According to r2SCAN, Sr2Au2PAs (11-20) (P-6m2, No. 187) (film 11.0 angstroms in thickness) has a theoretical Eg of 0.20 eV.
According to HSE06+D3, a 2D form of GaSe2 (P-1, No. 2) (2-layer) has an electron affinity (EA) of 3.75 eV.
At the optPBE-vdW level, copper on the magnesium site (CuMg) (12-fold site) in anticotunnite Mg2Si (site fraction 1/16) shows an electronic DOS in a window of about ±0.4 eV centered on the Fermi energy of 0.252 states/eV per atom.
At the r2SCAN level, the (110) surface of VFeGa (I4mm) (18.1 Å film) shows an electronic DOS in a window of about ±0.2 eV centered on the Fermi energy of 0.705 states/eV per atom.
According to r2SCAN, Mg2Y2Rh4Sn3Si (Cm, No. 8) has a cell volume per atom of 19.3 Å3/atom.
At the r2SCAN level, CsRhSe2 (R3m, No. 160) shows a cell volume per atom of 25.7 Å3/atom.
According to HSE06, Sr2CdO3 (Immm, No. 71) has a cell volume per atom of 15.6 Å3/atom.
According to r2SCAN, lanthanum on the calcium site (LaCa) (site 1 of 2) in Ca2Al3Si4 (P21, No. 4) (site fraction 1/8) has an electronic DOS in a window of about ±0.4 eV centered on the Fermi energy of 0.344 states/eV per atom.
According to r2SCAN, TiNiSi (P-62m, No. 189) has an a of 6.056 Å and a unit-cell edge length c of 3.668 Å.
At the HSE06 level, Sr2NiCu (R3m) shows a theoretical Eg of 0.00 eV.
At the N12 level, silver on the aluminum site (AgAl) in zinc-blende AlN (site fraction 1/27) shows a substitution energy of 7.50 eV.
According to LDA, gallium on the indium site (GaIn) (10-fold site) in Ag4In5 (C2/m, No. 12) (site fraction 1/15) has an electronic DOS in a window of about ±0.4 eV centered on the Fermi energy of 0.305 states/eV per atom.
According to HSE06+SOC, cobalt on the zirconium site (CoZr) in ZrTe5 (Cmcm, No. 63) (site fraction 1/6) (remark: doubtful: the moment doesn't fit the electron count, so bands are partly filled on this k-mesh) has a net spin magnetisation per cell of 2.725 μB, a max. atomic spin moment ms of 2.352 μB and a maximum absolute site-resolved orbital moment m_orb of 0.130 μB.
At the PBEsol level, a neutral vacant tin site (VSn) in La2Y2Sn2O (I4/mmm, No. 139) (simulation box of 35 atoms) shows an electronic DOS in a window of about ±0.4 eV centered on the Fermi energy of 0.858 states/eV per atom.
At the r2SCAN level, Ti2Al (10-10) (P63/mmc, No. 194) (film 15.6 angstroms in thickness) shows an electron work function of 3.96 eV.
At the SevenNet-l3i5 (machine-learned potential) level, selenium on the oxygen site (SeO) (site 2 of 3) in HgZn3O4 (Pmn21, No. 31) (site fraction 1/16) shows a substitution energy of 1.83 eV.
At the HSE06 level, hafnium on the tin site (HfSn) in stannite Cu2ZnSnS4 (20% Hf doping) shows a theoretical largest spacing between adjacent energy levels near the Fermi level of 1.513 eV and a theoretical E_gap (HOMO-LUMO) of 1.513 eV.
At the HISS level, Y5ScCu4 (P4/mmm) shows an electronic DOS in a window of about ±0.2 eV centered on the Fermi energy of 0.646 states/eV per atom.
According to r2SCAN, ZnHgGeTe4 (C2, No. 5) has a cell volume per atom of 32.1 Å3/atom.
According to r2SCAN+D3(BJ), a 2D form of GaAlSe3 (C2/m, No. 12) (2-layer) has a theoretical lowest direct band-gap energy E_dir of 2.016 eV.
According to PBEsol, Mg3Pb12Te2S10Se3 (P1, No. 1) (distant pair) has a pair association energy (negative favors association) of -0.038 eV.
At the HSE06 level, Ga substituting for Sn in RbCrSnSe4 (Pm) (1 in 4) shows a theoretical largest spacing between adjacent energy levels near the Fermi level of 0.263 eV, a theoretical E_gap (HOMO-LUMO) of 0.000 eV, a net spin magnetisation per cell of 11 μB and a max. atomic spin moment ms of 3.148 μB.
At the r2SCAN level, a neutral vacant scandium site (VSc) in Sc2InGaN4 (Pmmm, No. 47) (simulation box of 32 atoms) (remark: doubtful: the moment doesn't fit the electron count, so bands are partly filled on this k-mesh) shows a net spin magnetisation per cell of 2.831 μB and a max. atomic spin moment ms of 0.332 μB.
At the r2SCAN level, SrLaAu3 (001) (Cmcm, No. 63) (film 4.6 angstroms in thickness) shows a mean NN distance of 2.939 Å, a z_max − z_min of the slab's atomic positions of 2.852 Å and a shortest interatomic contact of 2.824 Å.